Calculated properties

Ga1 N1, Zn dopant on a Ga site adjacent to a Mn dopant on a Ga site (Zn<sub>Ga</sub>–Mn<sub>Ga</sub>), charge 0, spin 3/2, about Cs symmetry, nucleus: Mn with 4 N at 1.81 to 1.94 Å, part of the defect and with the most spin; DD-PBE0 on HSE06 geometries (remark: transition-metal guests' couplings missed their lab check; the orbital term is left out, and may be large); isotropic part of the manganese-55 hyperfine interaction -91.5 MHz; A<sub>aniso</sub>(⁵⁵Mn) (A∥ = A<sub>iso</sub> + 2A_aniso) -41.2 MHz